crystal, symmetry, system, theory, remark, result
Ga2I3, P21/c, "(100) surface, 12.8 Å film", BEEF-vdW, doubtful: it includes the strain energy of another functional's geometry, surface energy per unit area 0.12 J m⁻²
NiPd, -, "(11-20) thin film, approximately 8 Å thick, with Pt on the outermost Pd sites", GAM, -, work function Φ 4.87 eV
RbC3O3, C2/m, "neutral He interstitial, 28-atom cell", r2SCAN meta-GGA, -, largest displacement magnitude among host-lattice atoms 0.437 Å
Al7Ta6, R-3m, -, EAM (force field), -, elastic stiffness constant C44 31.34 GPa; ν_VRH 0.377; isotropic aggregate V_P 4.288 km s⁻¹; polycrystalline transverse sound velocity 1.904 km s⁻¹; Debye temperature Θ_D from the average sound velocity 246.4 K
MoWTaTi, F-43m, "Cr replacing Mo (Cr(Mo)), 1-in-8 replacement", r2SCAN meta-GGA, -, electronic DOS in a window of about ±0.4 eV centered on the Fermi energy 1.087 states/eV per atom; spin polarisation in the vicinity of the Fermi level -2.07 %; net magnetic moment of the simulation cell (spin only) 2.486 Bohr magnetons; maximum spin magnetic moment on a single atom 2.860 Bohr magnetons
NbTa4CN4, P3m1, -, r2SCAN meta-GGA, -, electronic DOS in a window of about ±0.4 eV centered on the Fermi energy 0.303 states/eV per atom
Sc9Mg3O2, P-3m1, "Cd replacing Mg (Cd(Mg)) (site 2 of 2), 1-in-6 replacement", BEEF-vdW, -, electronic DOS in a window of about ±0.4 eV centered on the Fermi energy 0.982 states/eV per atom
PtPd2Yb, P4/mmm, -, r2SCAN meta-GGA, doubtful, electronic DOS in a window of about ±0.4 eV centered on the Fermi energy 4.351 states/eV per atom; Voigt–Reuss–Hill shear modulus 54.95 GPa; VRH-averaged elastic modulus E 146.4 GPa; ν_VRH 0.332; isotropic aggregate V_P 3.918 km s⁻¹; polycrystalline transverse sound velocity 1.963 km s⁻¹
tetragonal strontium hafnium oxide, I4/mcm, "Re replacing Sr (Re(Sr)), 1-in-6 replacement", GGA-PBEsol, -, net magnetic moment of the simulation cell (spin only) 5 Bohr magnetons; maximum spin magnetic moment on a single atom 3.037 Bohr magnetons
Ag2Te3Mo3O16, C2, "neutral O vacancy (V(O)) (site 3 of 8), 24-atom host supercell", GGA-PBEsol, "doubtful: differences from other cells or methods may come from unequal k-meshes, smearings or other settings", maximum spin magnetic moment on a single atom 0.465 Bohr magnetons
wurtz-stannite Cu2MgSiSe4, -, "Be replacing Cu (Be(Cu)), 1-in-8 replacement", GGA-PBEsol, -, calculated largest gap near E_F 0.826 eV; calculated energy of the lowest unoccupied state relative to the highest occupied state 0.000 eV
ZnCaSrAs2, Cmc21, "(110) slab, t_film = 8.2 Å", GGA-PBEsol, -, E_vac − E_CBM 2.19 eV
Sn2RhIr3, Pmn21, -, PET-MAD-S 1.6 (machine-learned potential), -, polycrystalline transverse sound velocity 2.207 km s⁻¹; Debye temperature Θ_D from the average sound velocity 293.5 K
Zn7Al, I4/mmm, -, PET-MAD-S 1.6 (machine-learned potential), -, lowest optical-branch frequency at the BZ center (negative for an imaginary mode) 67.55 cm⁻¹
MoSi2O6, C2/c, "neutral Cu at an interstitial site (Cu(i)), 36-atom host supercell", r2SCAN meta-GGA, -, electronic DOS in a window of about ±0.4 eV centered on the Fermi energy 0.161 states/eV per atom; spin polarisation in the vicinity of the Fermi level -6.19 %; net magnetic moment of the simulation cell (spin only) 1.009 Bohr magnetons; maximum spin magnetic moment on a single atom 1.155 Bohr magnetons
AlNi2TaGe2, I4mm, -, r2SCAN meta-GGA, doubtful: the cell and its end members may not have kept one structure, alloy formation enthalpy from the P4/mmm parent compounds TaNi2Al3 and TaNi2Ge3 -24.67 meV atom⁻¹
vanadium aluminium carbide MAX phase, -, "Ge replacing C (Ge(C)), 1-in-8 replacement", GGA-PBEsol, -, substitution energy 4.91 eV
A15 Mo3Pt, Pm-3n, "Zn substituting for Mo, 1 in 24", HISS, -, electronic DOS in a window of about ±0.4 eV centered on the Fermi energy 0.656 states/eV per atom
Ga2In3Mg4, C2/m, -, HSE06 hybrid DFT, -, electronic DOS in a window of about ±0.4 eV centered on the Fermi energy 0.329 states/eV per atom
GaIn2PSb2, I-4m2, "(100) slab, t_film = 10.9 Å", HSE06 hybrid DFT, -, E_vac − E_CBM 3.85 eV
Ag5Te2Se, C2/c, -, PET-MAD-S 1.6 (machine-learned potential), -, cell volume per atom 26.5 Å3/atom
aluminium diboride (AlB2), P6/mmm, "(10-11) slab, t_film = 18.3 Å", optB88-vdW, -, calculated bandgap 0.00 eV
HgMgS2, Pmc21, -, GGA-PBEsol, -, cell volume per atom 23.9 Å3/atom
Ru3V2, I4/mmm, "neutral Ru vacancy (Vac(Ru)) (4-fold site), 25-atom host supercell", MS0, -, electronic DOS in a window of about ±0.4 eV centered on the Fermi energy 0.733 states/eV per atom